Task: estimate the transition-state theory on r2SCAN+rVV10 result for isopropoxodimethylaluminium adsorbed on a full inhibitor layer of (dimethylamino)trimethylsilane (bound by SiMe3(NMe2) + H* → SiC3H9* + C2H7N; 2.7 per nm²) on amorphous Al2O3 with 7.2 OH per nm² (1.11 nm² cell, gas at 10 Pa) (remark: not checked against measurements; one patch of a glass that a learned potential made; the slab has a lower form; with estimated vibrations).
Answer: log10 of the equilibrium fractional coverage by the intact molecule at 250 °C, ignoring reactions -5.0

Q: What does transition-state theory on rev-vdW-DF2//r2SCAN+rVV10 give for the reaction Hf(NO3)4 → Hf(NO3)3* + NO3* on wurtzite CoO(0001) with 5.7 bridging OH per nm² (a model of cobalt's native oxide) (1.40 nm² cell, gas at 10 Pa) (remark: this method missed its lab check on sticking probabilities; a lower path may exist; includes a rearrangement of the surface; the adsorbed molecule has a nearly broken bond; this method nearly closes the oxide's gap)?
A: The activation energy of the reaction from the adsorbed state, from the local Arrhenius slope at 250 °C is 0.82 eV, the log10(k/s⁻¹) from the adsorbed state at 250 °C is 3.4 and the log10 of forward reaction events per site per second at 250 °C, disregarding the reverse reaction is 3.3.